Simulation summary

Crystal & Case & Method & Remark & Result \\
\hline
IrO(cod)* to Ir(cod)* + O* conversion on the (100) surface of iridium & cod: 1,5-cyclooctadiene & harmonic transition-state theory on r2SCAN+rVV10//rev-vdW-DF2 & the same calculation in rev-vdW-DF2 missed its lab check on barriers & log10 of the rate constant of the forward reaction in s⁻¹ at 200 °C 8.5; log10 of the rate constant of the forward reaction in s⁻¹ at 300 °C 9.3; log10 of the rate constant of the forward reaction in s⁻¹ at 400 °C 9.9; log10 of the backward rate constant in site⁻¹ s⁻¹ at 300 °C and unit coverages 5.5 \\
the reaction HCHO* → CH2* + O* on Rh(111) precovered with 3.0 PF3 per nm² & 1.01 nm² cell & harmonic transition-state theory on optB88-vdW//rev-vdW-DF2 & the same calculation in rev-vdW-DF2 missed its lab check on clean surfaces' barriers & log10 of the rate constant of the forward reaction in s⁻¹ at 200 °C 2.5; log10 of the rate constant of the forward reaction in s⁻¹ at 300 °C 4.4; log10 of the rate constant of the forward reaction in s⁻¹ at 400 °C 5.8; log10 of the backward rate constant in site⁻¹ s⁻¹ at 300 °C and unit coverages 2.3 \\
the reaction Mo(CH2CHCHCH2)2* → Mo(CH2CHCHCH2)* + CH2CHCHCH2* on Mo(110) & - & harmonic transition-state theory on rev-vdW-DF2 & this method missed its lab check on barriers; the barrier may be too low, as DFT didn't follow the whole path; the barrier may be far too high, as the path may not begin at the reactant's lowest pose & log10 of the rate constant of the forward reaction in s⁻¹ at 200 °C 4.7; log10 of the rate constant of the forward reaction in s⁻¹ at 300 °C 6.1; log10 of the rate constant of the forward reaction in s⁻¹ at 400 °C 7.1; log10 of the backward rate constant in site⁻¹ s⁻¹ at 300 °C and unit coverages 5.2 \\
AlH(CH$_{3}$)$_{2}$* → AlH(CH$_{3}$)* + CH$_{3}$* step on a mixed Al/Sc-terminated Al$_{3}$Sc(111) slab carrying 8.6 co-adsorbed CH$_{3}$ per nm² beforehand & supercell area of 1.16 nm² & harmonic transition-state theory on r2SCAN+rVV10//rev-vdW-DF2 & the same calculation in rev-vdW-DF2 missed its lab check on clean surfaces' barriers & log10 of the rate constant of the forward reaction in s⁻¹ at 200 °C -4.4; log10 of the rate constant of the forward reaction in s⁻¹ at 300 °C -1.8; log10 of the rate constant of the forward reaction in s⁻¹ at 400 °C -0.1; common logarithm of the reaction probability per surface collision from the gas phase at 300 °C, layer blocking not included -13.8 \\
the reaction Al(CH3CH(CH2)CH3)3I* → Al(CH3CH(CH2)CH3)2I* + CH3CH(CH2)CH3* on Al/Cu-terminated η2-CuAl(001) (axes b < c < a) & - & harmonic transition-state theory on rev-vdW-DF2 & this method missed its lab check on barriers; no saddle was found on the path & log10 of the rate constant of the forward reaction in s⁻¹ at 200 °C 8.1; log10 of the rate constant of the forward reaction in s⁻¹ at 300 °C 9.2; log10 of the rate constant of the forward reaction in s⁻¹ at 400 °C 10.0; log10 of the backward rate constant in site⁻¹ s⁻¹ at 300 °C and unit coverages 1.6 \\
Langmuir–Hinshelwood step RuCl4* + H* → RuCl3* + HCl* on the (0001) surface of Ru precovered with 11.8 H per nm² & 1.02 nm² surface supercell & harmonic transition-state theory on rev-vdW-DF2 & this method missed its lab check on clean surfaces' barriers; the barrier may be too high, as the path starts above the reactants' lowest state; the barrier may be too low, as DFT didn't follow the whole path; DFT didn't follow the whole path; may be too fast, as any rise to the separated fragments isn't counted & 200 °C forward rate constant per site at unit coverages, log10(k/s⁻¹) -8.9; 300 °C forward rate constant per site at unit coverages, log10(k/s⁻¹) -4.8; 400 °C forward rate constant per site at unit coverages, log10(k/s⁻¹) -1.9 \\
bond cleavage in adsorbed SiCl$_{3}$N(CH$_{3}$)$_{2}$ yielding SiCl$_{2}$N(CH$_{3}$)$_{2}$* + Cl* on the Mo/Si termination of tetragonal MoSi$_{2}$(110) & - & harmonic transition-state theory on rev-vdW-DF2 & this method missed its lab check on barriers; no saddle was found on the path & log10 of the rate constant of the forward reaction in s⁻¹ at 200 °C 13.0; log10 of the rate constant of the forward reaction in s⁻¹ at 300 °C 13.0; log10 of the rate constant of the forward reaction in s⁻¹ at 400 °C 13.1; log10 of the backward rate constant in site⁻¹ s⁻¹ at 300 °C and unit coverages 6.9; log10 of the probability of reaction per surface impingement from the gas at 300 °C 0.0 \\
reaction Ru(tmm)(CO)3* → Ru(CO)3* + tmm* on Al-terminated RuAl(100) precovered with 6.2 CH3 per nm² & 1.61 nm² cell, tmm: trimethylenemethane & harmonic transition-state theory on r2SCAN+rVV10//rev-vdW-DF2 & the same calculation in rev-vdW-DF2 missed its lab check on clean surfaces' barriers; a lower path may have been missed; DFT didn't follow the whole path; the saddle is mainly another motion than the bond's breaking; may be too fast, as any rise to the separated fragments isn't counted & log10 of the rate constant of the forward reaction in s⁻¹ at 200 °C -4.0; log10 of the rate constant of the forward reaction in s⁻¹ at 300 °C -1.3; log10 of the rate constant of the forward reaction in s⁻¹ at 400 °C 0.5; common logarithm of the reaction probability per surface collision from the gas phase at 300 °C, layer blocking not included -12.4 \\
the reaction Hf(MeCp)2(NH2)* → Hf(MeCp)2* + NH2* on Hf/N-terminated HfN(100) & - & harmonic transition-state theory on rev-vdW-DF2 & this method missed its lab check on barriers & log10 of the rate constant of the forward reaction in s⁻¹ at 200 °C 3.5; log10 of the rate constant of the forward reaction in s⁻¹ at 300 °C 5.3; log10 of the rate constant of the forward reaction in s⁻¹ at 400 °C 6.6; log10 of the backward rate constant in site⁻¹ s⁻¹ at 300 °C and unit coverages 8.8 \\
Ta(CH$_{3}$)$_{3}$Cl$_{2}$* + Al* → Ta(CH$_{3}$)$_{3}$Cl* + AlCl* on Al-terminated Al$_{3}$Ta(110) with an Al precoverage of 17.2 per nm² & supercell area of 1.4 nm² & harmonic transition-state theory on rev-vdW-DF2 & this method missed its lab check on clean surfaces' barriers; a lower path, on which other bonds change too, may exist; may be too fast, as any rise to the separated fragments isn't counted & 200 °C forward rate constant per site at unit coverages, log10(k/s⁻¹) 5.6; 300 °C forward rate constant per site at unit coverages, log10(k/s⁻¹) 6.6; 400 °C forward rate constant per site at unit coverages, log10(k/s⁻¹) 7.3 \\
splitting of C$_{2}$H$_{5}$* into CH$_{3}$* + CH$_{2}$* on the mixed cobalt/silicon-terminated CoSi$_{2}$(110) surface & - & harmonic transition-state theory on rev-vdW-DF2 & this method missed its lab check on barriers & log10 of the rate constant of the forward reaction in s⁻¹ at 200 °C -1.8; log10 of the rate constant of the forward reaction in s⁻¹ at 300 °C 0.8; log10 of the rate constant of the forward reaction in s⁻¹ at 400 °C 2.6; log10 of the backward rate constant in site⁻¹ s⁻¹ at 300 °C and unit coverages -1.7 \\
reaction CoCl$_{2}$* + H* → CoCl* + HCl* on Al/Co-terminated CoAl(110) precovered with 6.6 H per nm² & supercell area of 0.91 nm² & harmonic transition-state theory on RPBE//rev-vdW-DF2 & only an estimate, as no saddle converged & 200 °C forward rate constant per site at unit coverages, log10(k/s⁻¹) 2.9; 300 °C forward rate constant per site at unit coverages, log10(k/s⁻¹) 4.8; 400 °C forward rate constant per site at unit coverages, log10(k/s⁻¹) 6.1; log10 of the backward rate constant in site⁻¹ s⁻¹ at 300 °C and unit coverages 9.3 \\
dissociation of adsorbed CH$_{2}$CHCH into adsorbed CHCHCH and H on Si/Ti-terminated C54 TiSi$_{2}$(131) (a < b < c setting) & - & harmonic transition-state theory on r2SCAN+rVV10//rev-vdW-DF2 & the same calculation in rev-vdW-DF2 missed its lab check on barriers & log10 of the rate constant of the forward reaction in s⁻¹ at 200 °C 6.4; log10 of the rate constant of the forward reaction in s⁻¹ at 300 °C 7.5; log10 of the rate constant of the forward reaction in s⁻¹ at 400 °C 8.2; log10 of the backward rate constant in site⁻¹ s⁻¹ at 300 °C and unit coverages 8.2 \\
splitting of Al(C$_{2}$H$_{5}$)* into Al* and C$_{2}$H$_{5}$* on the Al-terminated (100) facet of NiAl & - & harmonic transition-state theory on rev-vdW-DF2 & this method missed its lab check on barriers; the barrier may be too low, as DFT didn't follow the whole path & log10 of the rate constant of the forward reaction in s⁻¹ at 200 °C 5.4; log10 of the rate constant of the forward reaction in s⁻¹ at 300 °C 6.5; log10 of the rate constant of the forward reaction in s⁻¹ at 400 °C 7.3; log10 of the backward rate constant in site⁻¹ s⁻¹ at 300 °C and unit coverages 4.3 \\
the reaction cyclo[CH2CH2CH2CH2CH2CH2CH2CH]* → cyclo[CH2CH2CH2CH2CH2CH2CHCH]* + H* on Pt(111) & - & harmonic transition-state theory on optB88-vdW//rev-vdW-DF2 & the same calculation in rev-vdW-DF2 missed its lab check on barriers & log10 of the rate constant of the forward reaction in s⁻¹ at 200 °C 7.0; log10 of the rate constant of the forward reaction in s⁻¹ at 300 °C 8.1; log10 of the rate constant of the forward reaction in s⁻¹ at 400 °C 8.9; log10 of the backward rate constant in site⁻¹ s⁻¹ at 300 °C and unit coverages 4.5 \\
reaction ZrHCpCl2* + H* → ZrCpCl2* + H2* on Al-terminated D023-ZrAl3(110) & - & harmonic transition-state theory on optB88-vdW//rev-vdW-DF2 & the same calculation in rev-vdW-DF2 missed its lab check on barriers; a lower minimum lies just before the saddle & 200 °C forward rate constant per site at unit coverages, log10(k/s⁻¹) -2.1; 300 °C forward rate constant per site at unit coverages, log10(k/s⁻¹) 0.7; 400 °C forward rate constant per site at unit coverages, log10(k/s⁻¹) 2.7 \\